| Formula | Space group | Case | Theory | Remark | Result |
|---|---|---|---|---|---|
| Ba1 Cu3 Ge2 | C2/m, #12 | - | r²SCAN | - | shear modulus 35 GPa; E-modulus 88 GPa |
| Hf3Si2 | P4/mbm | - | GGA-PBEsol | - | resistivity ρ at 300 K 31.2 micro-ohm cm |
| Mo1 Sc2 | I4/mmm, #139 | - | GGA-PBEsol | - | average volume per atom 20.1 Å³/atom |
| Ag1 Cs1 Te3 Zr1 | Cmcm, #63 | - | HSE | - | calculated direct band gap 0.25 eV |
| calcium orthovanadate | C2/m, #12 | - | r²SCAN | - | magnetization M 0.00 μ_B/atom |
| Ba1 O2 Y2 | I4/mmm, #139 | - | Meep, on r2SCAN | - | extinction ratio of the wire-grid polariser at a wavelength of 365 nm 3.7 dB; wire-grid transmission for the passed polarisation at 365 nm 57 % |
| cobalt distannide(1 0 1) surface | I4/mcm, #140 | - | r²SCAN | - | surface energy 0.72 J/m2 |
| padmaite (BiPdSe) | - | - | r2SCAN+rVV10 | - | average volume per atom 22.5 Å³/atom |
| O4 Ti1 V2 | P-1, #2 | - | r2SCAN+U | - | volumetric mass density 4.75 g/cm³; decomposition energy ΔE_d (compound minus competing phases) 51 meV per atom |
| Hf2 O6 Ti1(3 1 0) surface | Pbcn, #60 | - | r2SCAN+rVV10 | - | surface energy 1.73 J/m2 |
| cubic boron arsenide | - | - | ensemble Monte Carlo (on r2SCAN's valleys corrected by HSE06) | with couplings borrowed from higher states | electron drift velocity v_d at E = 100 kV/cm 1.02 10⁷ cm/s |
| Ag4Bi2O5 | Pnna | temperature: 300, mass of: O, mass: 1.0 | Boltzmann equation in r2SCAN, with O's mass set to 1 | - | share of κ_lat due to interband phonon tunnelling at 300 K (r2SCAN, Boltzmann equation, mass substitution on one element) 35.57 %; four-phonon contribution to the total scattering rate of heat-carrying phonons at 300 K with one element's mass modified (BTE, r2SCAN) 15.7 %; mean free path above which phonons carry half of the heat at 300 K (Boltzmann transport equation, r²SCAN, altered mass for one element) 13.2 nm; r2SCAN phonon thermal conductivity in the a direction at 300 K from Boltzmann transport theory with one element's mass artificially altered 1.19 W/(m K); r2SCAN lattice thermal conductivity κ_lat in the b direction at 300 K from the Boltzmann transport equation with one element's mass altered 0.82 W/(m K); κ_L along c at 300 K (r2SCAN BTE, mass of one atomic species changed) 0.85 W/(m K) |
| Ga2TiO5 | Cmcm | - | r2SCAN+rVV10 | - | calculated Kane parameter E_p for the transition across the lowest direct bandgap 0.00 eV |
| S3 Sb8 | R-3m, #166 | - | Meep, on r2SCAN+D4 | - | extinction ratio of the wire-grid polariser at a wavelength of 193 nm 7.1 dB; wire-grid transmission for the passed polarisation at 193 nm 23 % |
| La2Pd6Sb | C2/m | - | r²SCAN | - | bulk modulus 116 GPa |
| Al2 Ge1 Mg1 N4 | I-42m, #121 | - | r2SCAN+rVV10 | - | shear modulus 109 GPa; E-modulus 274 GPa |
| Fe6CoAl | R-3m | - | r2SCAN, with independent particles | - | imaginary part of the film's refractive index at 248 nm 2.18; optical constant n of the film at a wavelength of 248 nm 1.37 |
| Zn4TeSe2S | I-42m | - | Boltzmann equation in r2SCAN | - | max-to-min anisotropy ratio of the phonon thermal conductivity at 300 K from r²SCAN BTE calculations 1.03; smallest eigenvalue of the κ_L tensor at 300 K (r2SCAN-BTE) 12.46 W/(m K); r2SCAN average phonon linewidth-to-frequency ratio at 300 K 1.2 %; orientation-averaged phonon thermal conductivity at 300 K from r²SCAN Boltzmann transport calculations 12.57 W/(m K) |
| Ni4 Si4 Zr3 | Immm, #71 | - | r²SCAN | - | magnetization M 0.00 μ_B/atom |
| Cd3 Mg2 S4 Te1 | Cmc21, #36 | temperature: 300 | r²SCAN | - | c-axis κ_lat at 300 K from first-principles Boltzmann transport (r²SCAN) 4.09 W/(m K) |
| C1 Sc3 Tl1(1 1 0) surface | Pm-3m, #221 | - | r²SCAN | - | workfunction 2.43 eV |
| Si1 Te4 Zr1 | Cmc21, #36 | - | r2SCAN+rVV10 | - | lattice thermal conductivity κ_a at 300 K from r2SCAN BTE calculations 8.66 W/(m K); r2SCAN lattice thermal conductivity κ_L in the b direction at 300 K from the phonon Boltzmann equation 1.17 W/(m K); c-axis κ_lat at 300 K from first-principles Boltzmann transport (r²SCAN) 3.04 W/(m K); r2SCAN BTE mean free path Λ_50 at 50% thermal conductivity accumulation at 300 K 52.4 nm; average lattice thermal conductivity κ_L at 300 K without isotope scattering (Boltzmann transport equation, r2SCAN) 4.43 W/(m K); four-phonon scattering fraction for heat-carrying modes at 300 K from the Boltzmann transport equation with r2SCAN 5.0 % |
| Al2 Cu1 Ir1 | Cmme, #67 | - | anisotropic Eliashberg theory in r2SCAN | - | superconducting transition temperature from anisotropic Eliashberg theory with the r2SCAN functional 0.0 K |
| Se1 Te3 Zn4 | P-43m, #215 | - | a calculation of effective masses (r2SCAN on HSE06's structure, without spin-orbit coupling) | - | magnitude of the exchange splitting of the conduction band edge 0.00 eV; splitting between the lowest and next conduction bands at the conduction band minimum 1.30 eV; minimum VB1–VB2 splitting over states near the VBM 0.00 eV; hole effective mass in the lightest direction 0.55 m0; maximum eigenvalue of the hole effective-mass tensor 0.55 m0; absolute VBM offset between spin channels 0.00 eV |
| As2 Mg2 Zn1 | P3m1, #156 | - | r²SCAN | - | magnetization M 0.00 μ_B/atom |
| Al3 Ni1 Zr2 | R-3m, #166 | - | r²SCAN | - | E_form -0.63 eV atom⁻¹ |
| Mg4 S1 Se3 | R3m, #160 | - | Boltzmann equation in r2SCAN | - | coherence fraction κ_C/(κ_P + κ_C) at 300 K from r2SCAN BTE calculations 0.97 %; max-to-min anisotropy ratio of the phonon thermal conductivity at 300 K from r²SCAN BTE calculations 1.47; smallest eigenvalue of the κ_L tensor at 300 K (r2SCAN-BTE) 12.90 W/(m K); r2SCAN Boltzmann-equation mean phonon linewidth relative to frequency at 300 K 0.72 %; orientation-averaged phonon thermal conductivity at 300 K from r²SCAN Boltzmann transport calculations 16.95 W/(m K) |
| Ca6GeO8 | Fm-3m | - | r²SCAN | - | volumetric mass density 3.53 g/cm³; decomposition energy ΔE_d (compound minus competing phases) 71 meV per atom; E_coh per atom 5.56 eV atom⁻¹ |
| Al3 Pm1 | P63/mmc, #194 | - | r²SCAN | - | average volume per atom 20.7 Å³/atom |
| Al2 Cu2 Se1 Te3 | C2, #5 | - | HSE | - | calculated direct band gap 2.03 eV; calculated E_g (with SOC) 1.86 eV |
| Al5 Ir1 Zr1 | P4/mmm, #123 | - | Eliashberg theory (on r2SCAN's linear response, with PBEsol's spin-orbit correction) | - | λ_ep⟨(ħω)²⟩ in r²SCAN, including any correction for spin–orbit coupling 246 meV²; α²F-weighted log-average phonon energy from r2SCAN, including any correction for SOC 21.1 meV |
| LaAgO2 | R-3m | - | r²SCAN | - | bulk modulus 99 GPa |